Simulation summary

- tetragonal La<sub>2</sub>Ag<sub>3</sub>Al<sub>4</sub>Sn intermetallic (P-4m2): DFT-r2SCAN colour CIELAB (L*) 79, colour CIELAB (a*) 2, colour CIELAB (b*) 0.00, colour CIELAB (C*) 2
- Ca4MgZn5 (P4/mmm): DFT-r2SCAN colour CIELAB (L*) 81, colour CIELAB (a*) 2, colour CIELAB (b*) -3, colour CIELAB (C*) 4
- trigonal SrMgPt<sub>2</sub>Al<sub>2</sub> intermetallic (P-3m1): DFT-r2SCAN colour CIELAB (L*) 84, colour CIELAB (a*) -12, colour CIELAB (b*) 26, colour CIELAB (C*) 29
- SrRhAs (I41md): DFT-r2SCAN colour CIELAB (L*) 75, colour CIELAB (a*) -1, colour CIELAB (b*) 2, colour CIELAB (C*) 2
- monoclinic Zr<sub>2</sub>RhGa<sub>2</sub> intermetallic (C2/m): DFT-r2SCAN colour CIELAB (L*) 75, colour CIELAB (a*) 1, colour CIELAB (b*) 2, colour CIELAB (C*) 2
- tetragonal ZrRu<sub>2</sub>Zn intermetallic (P4/mmm): DFT-r2SCAN colour CIELAB (L*) 69, colour CIELAB (a*) -1, colour CIELAB (b*) -10, colour CIELAB (C*) 10
- tetragonal Sr<sub>2</sub>Pt<sub>4</sub>GaAl<sub>3</sub> intermetallic (P-4m2): DFT-r2SCAN colour CIELAB (L*) 85, colour CIELAB (a*) -1, colour CIELAB (b*) 8, colour CIELAB (C*) 8
- cubic NiCuZnGa intermetallic (F-43m): DFT-r2SCAN colour CIELAB (L*) 66, colour CIELAB (a*) 16, colour CIELAB (b*) -16, colour CIELAB (C*) 23